monoclinic Hf7As4 (C2/m) was studied in OFR2, where its density equals 12.41 g/cm3.